{"compound": "hydroxylated (101) surface of α-cristobalite SiO2, 4.9 OH nm⁻², all single silanols", "system": "reaction O-SiMe2(NMe2)* + H2 → O-SiHMe2* + HNMe2 (co-reactant's ligand exchange; following O-H* + SiMe2(NMe2)2 → O-SiMe2(NMe2)* + HNMe2; the grafted Si is bonded to one O of the surface), in-plane supercell area 1.63 nm²", "method": "transition-state theory on RPBE//r2SCAN+rVV10", "remark": "r2SCAN+rVV10 missed its lab check on barriers", "log10 r (r in s⁻¹ per free site), from the gas phase at 1 Torr and 100 °C": -25.7, "log10 r (r in s⁻¹ per free site), from the gas phase at 1 Torr and 200 °C": -19.5, "log10 r (r in s⁻¹ per free site), from the gas phase at 1 Torr and 300 °C": -15.5, "log10 r (r in s⁻¹ per free site), from the gas phase at 1 Torr and 400 °C": -12.6}